Computed values

amorphous indium-zinc oxide (5:1 In:Zn), In atom (bonded to 6 O; to 5 O without the defect; 2.77 Å from the defect) at interstitial H (charge -1; as a hydroxyl; nearest metals In at 2.5 Å, In at 2.6 Å, In at 2.6 Å, In at 2.8 Å and In at 2.9 Å); r2SCAN (remark: not checked against measurements; a learned potential made the glass; it may ionize in a larger cell; metals trap two of the electrons, and in HSE06 such forms are almost never as stable as charge +1; without the cell's charged background, about 0.2 eV higher per unit of positive charge; with the core hole its sign may differ); initial-state In 1s core-level shift (CLS) from the mean In binding energy in the defect-free film: 0.06 eV; defect-induced initial-state shift in the In 1s binding energy of the same atom: 0.08 eV
a-In–Ga–Zn–O with cation ratio In:Ga:Zn = 3:2:1, In atom (bonded to 6 O; 3.84 Å from the defect) at an O vacancy holding one H (charge +1; as H on metal; the missing O was bonded to 1 Ga and 3 Zn; nearest metals Ga at 1.8 Å, Zn at 2.1 Å, Zn at 2.4 Å, Zn at 2.5 Å and In at 3.2 Å); r2SCAN (remark: not checked against measurements; a learned potential made the glass; without the cell's charged background, about 0.2 eV higher per unit of positive charge; with the core hole its sign may differ); initial-state In 1s core-level shift (CLS) from the mean In binding energy in the defect-free film: -0.05 eV; defect-induced initial-state shift in the In 1s binding energy of the same atom: -0.19 eV
a-In–Ga–Zn–O with cation ratio In:Ga:Zn = 4:1:1, In atom (neighbours O at 2.16, 2.22, 2.27, 2.32 and 2.49 Å; H at 1.78 Å; nearest metal Zn at 3.15 Å; 1.78 Å from the defect) at two interstitial H from a split H2 (charge 0; as one H on metal and a hydroxyl; the metals nearest to either H are In at 1.8 Å, In at 2.6 Å, In at 2.6 Å, In at 2.6 Å and In at 2.7 Å); r2SCAN (remark: not checked against measurements; a learned potential made the glass; with the core hole its sign may differ); initial-state In 1s core-level shift (CLS) from the mean In binding energy in the defect-free film: 0.29 eV; defect-induced initial-state shift in the In 1s binding energy of the same atom: -0.32 eV
a-In–Ga–Zn–O with cation ratio In:Ga:Zn = 10:1:1, In atom (with a share of the trapped electrons; neighbours O at 2.13, 2.19, 2.30, 2.35 and 2.58 Å; nearest metal In at 3.20 Å; 2.01 Å from the defect) at an O vacancy (charge 0; the missing O was bonded to 4 In; nearest metals In at 1.8 Å, In at 2.0 Å, In at 2.4 Å, In at 2.7 Å and In at 3.9 Å); r2SCAN (remark: not checked against measurements; a learned potential made the glass; with the core hole its sign may differ); initial-state In 1s core-level shift (CLS) from the mean In binding energy in the defect-free film: 0.61 eV; defect-induced initial-state shift in the In 1s binding energy of the same atom: 0.37 eV